Computed values

Task: estimate the harmonic transition-state theory on RPBE//rev-vdW-DF2 result for the reaction RuHF4* → RuF4* + H* on Al-terminated RuAl(100).
Answer: log10 of the forward rate constant in s⁻¹ (200 °C) 5.9, log10 of the forward rate constant in s⁻¹ (300 °C) 7.2, log10 of the forward rate constant in s⁻¹ (400 °C) 8.0 and log10 of the backward rate constant in s⁻¹ (300 °C, per site at unit coverages) 4.5

Q: What does harmonic transition-state theory on RPBE//rev-vdW-DF2 give for Al(CH3)I(a) → AlI(a) + CH3(a) on the molybdenum (110) surface (remark: an adsorbate has partly split; a pose with a barely broken bond is lower; no saddle, as the path falls straight to the products)?
A: The log10 of the forward rate constant in s⁻¹ (200 °C) is 0.2, the log10 of the forward rate constant in s⁻¹ (300 °C) is 2.2 and the log10 of the forward rate constant in s⁻¹ (400 °C) is 3.6.

Task: estimate the harmonic transition-state theory on r2SCAN+rVV10//rev-vdW-DF2 result for the reaction SiH3N(CH3)2* → SiH2N(CH3)2* + H* on Si-terminated ZrSi2(021) (axes c < a < b) (remark: the same calculation in rev-vdW-DF2 missed its lab check on barriers; DFT didn't follow the whole path).
Answer: log10 of the forward rate constant in s⁻¹ (200 °C) 9.9, log10 of the forward rate constant in s⁻¹ (300 °C) 10.5, log10 of the forward rate constant in s⁻¹ (400 °C) 11.0, log10 of the backward rate constant in s⁻¹ (300 °C, per site at unit coverages) 0.8 and log10 of the reaction probability per collision from the gas (300 °C) 0.0

Q: What does harmonic transition-state theory on rev-vdW-DF2 give for the reaction Ti(CH3CH(CH2)CH3)CpCl2* + H* → TiCpCl2* + CH3CH(CH3)CH3* on Al-terminated γ-TiAl(110) (remark: this method missed its lab check on barriers; the barrier may be far too high, as the path may not begin at the reactant's lowest pose)?
A: The log10 of the forward rate constant in s⁻¹ (200 °C, per site at unit coverages) is -1.6, the log10 of the forward rate constant in s⁻¹ (300 °C, per site at unit coverages) is 1.1, the log10 of the forward rate constant in s⁻¹ (400 °C, per site at unit coverages) is 2.9 and the log10 of the backward rate constant in s⁻¹ (300 °C, per site at unit coverages) is -7.0.

Q: What does harmonic transition-state theory on optB88-vdW//rev-vdW-DF2 give for N atom transfer from adsorbed HCN to the Si-terminated CoSi2(111) surface, leaving CH* (remark: the same calculation in rev-vdW-DF2 missed its lab check on barriers)?
A: The log10 of the forward rate constant in s⁻¹ (200 °C) is -7.4, the log10 of the forward rate constant in s⁻¹ (300 °C) is -3.8, the log10 of the forward rate constant in s⁻¹ (400 °C) is -1.3 and the log10 of the reaction probability per collision from the gas (300 °C) is -10.2.

Task: estimate the harmonic transition-state theory on optB88-vdW//rev-vdW-DF2 result for CH3CCH* → CH3CC* + H* on the Al-terminated θ-CuAl2(001) surface (remark: the same calculation in rev-vdW-DF2 missed its lab check on barriers).
Answer: log10 of the forward rate constant in s⁻¹ (200 °C) -1.3, log10 of the forward rate constant in s⁻¹ (300 °C) 1.3, log10 of the forward rate constant in s⁻¹ (400 °C) 3.2 and log10 of the reaction probability per collision from the gas (300 °C) 0.0

Q: What does harmonic transition-state theory on RPBE//rev-vdW-DF2 give for CH2OH* → CH2* + OH* over the Si-terminated (011) facet of RhSi (MnP-type structure, b < a < c)?
A: The log10 of the forward rate constant in s⁻¹ (200 °C) is 5.1, the log10 of the forward rate constant in s⁻¹ (300 °C) is 6.3, the log10 of the forward rate constant in s⁻¹ (400 °C) is 7.2 and the log10 of the backward rate constant in s⁻¹ (300 °C, per site at unit coverages) is -2.7.

Q: What does harmonic transition-state theory on RPBE//rev-vdW-DF2 give for *Ir(CH2CHCH2) → *Ir(CH2CCH2) + *H over Ir(211)?
A: The log10 of the forward rate constant in s⁻¹ (200 °C) is 5.0, the log10 of the forward rate constant in s⁻¹ (300 °C) is 6.4, the log10 of the forward rate constant in s⁻¹ (400 °C) is 7.4 and the log10 of the backward rate constant in s⁻¹ (300 °C, per site at unit coverages) is 5.3.

Q: What does harmonic transition-state theory on optB88-vdW//rev-vdW-DF2 give for the reaction Ta(N(CH3)2)2* → Ta(CH3NCH2)(N(CH3)2)* + H* on N-terminated ε-TaN(10-11) (remark: the same calculation in rev-vdW-DF2 missed its lab check on barriers; the barrier may be too low, as DFT didn't follow the whole path)?
A: The log10 of the forward rate constant in s⁻¹ (200 °C) is 8.5, the log10 of the forward rate constant in s⁻¹ (300 °C) is 9.1, the log10 of the forward rate constant in s⁻¹ (400 °C) is 9.5 and the log10 of the backward rate constant in s⁻¹ (300 °C, per site at unit coverages) is 0.6.

Task: estimate the harmonic transition-state theory on r2SCAN+rVV10//rev-vdW-DF2 result for SiH3F_ad → SiH2F_ad + H_ad on δ-Ni2Si (100) (Ni-terminated, axes b < a < c) (remark: the same calculation in rev-vdW-DF2 missed its lab check on barriers; it probably has a faster way to split).
Answer: log10 of the forward rate constant in s⁻¹ (200 °C) 11.1, log10 of the forward rate constant in s⁻¹ (300 °C) 11.5, log10 of the forward rate constant in s⁻¹ (400 °C) 11.8, log10 of the backward rate constant in s⁻¹ (300 °C, per site at unit coverages) 7.4 and log10 of the reaction probability per collision from the gas (300 °C) 0.0

Task: estimate the harmonic transition-state theory on rev-vdW-DF2 result for the reaction WO2Cl* → WO2* + Cl* on Si-terminated tetragonal WSi2(112) (remark: this method missed its lab check on barriers; the saddle has no imaginary mode on a rigid slab; the surface itself rearranges).
Answer: log10 of the forward rate constant in s⁻¹ (200 °C) 8.5, log10 of the forward rate constant in s⁻¹ (300 °C) 9.1 and log10 of the forward rate constant in s⁻¹ (400 °C) 9.6

Q: What does harmonic transition-state theory on rev-vdW-DF2 give for I atom transfer from adsorbed Al(CH3)3I to the Al-terminated Al3Ti(110) surface, leaving Al(CH3)3* (remark: this method missed its lab check on barriers; only an estimate, as no saddle converged)?
A: The log10 of the forward rate constant in s⁻¹ (200 °C) is 11.9, the log10 of the forward rate constant in s⁻¹ (300 °C) is 12.2, the log10 of the forward rate constant in s⁻¹ (400 °C) is 12.4 and the log10 of the backward rate constant in s⁻¹ (300 °C, per site at unit coverages) is 9.8.

Q: What does harmonic transition-state theory on RPBE//rev-vdW-DF2 give for the reaction cyclo[CH2CH2CH2CH2CH2CH]* → cyclo[CH2CH2CH2CH2CHCH]* + H* on Ru(0001)?
A: The log10 of the forward rate constant in s⁻¹ (200 °C) is 9.7, the log10 of the forward rate constant in s⁻¹ (300 °C) is 10.3, the log10 of the forward rate constant in s⁻¹ (400 °C) is 10.8 and the log10 of the backward rate constant in s⁻¹ (300 °C, per site at unit coverages) is 7.0.

Q: What does harmonic transition-state theory on RPBE//rev-vdW-DF2 give for the decomposition of chemisorbed or physisorbed Ti(C6H6)(NH3) to surface-bound Ti(C6H6)(NH2) and H on N/Ti-terminated TiN(100)?
A: The log10 of the forward rate constant in s⁻¹ (200 °C) is 8.9, the log10 of the forward rate constant in s⁻¹ (300 °C) is 9.6, the log10 of the forward rate constant in s⁻¹ (400 °C) is 10.0 and the log10 of the backward rate constant in s⁻¹ (300 °C, per site at unit coverages) is 3.5.

Task: estimate the harmonic transition-state theory on rev-vdW-DF2 result for *CH3C(O)2N → *CH3C(O)N + *O over Cu(111) (remark: this method missed its lab check on barriers).
Answer: log10 of the forward rate constant in s⁻¹ (200 °C) 12.2, log10 of the forward rate constant in s⁻¹ (300 °C) 12.4, log10 of the forward rate constant in s⁻¹ (400 °C) 12.5 and log10 of the backward rate constant in s⁻¹ (300 °C, per site at unit coverages) 0.0

Task: estimate the harmonic transition-state theory on rev-vdW-DF2 result for CH3C(O)2CHC(CH3)O(a) → CH3C(CH)O(a) + CH3C(O)O(a) on the rhodium (111) surface (remark: this method missed its lab check on barriers).
Answer: log10 of the forward rate constant in s⁻¹ (200 °C) 11.2, log10 of the forward rate constant in s⁻¹ (300 °C) 11.6, log10 of the forward rate constant in s⁻¹ (400 °C) 11.8 and log10 of the backward rate constant in s⁻¹ (300 °C, per site at unit coverages) -2.7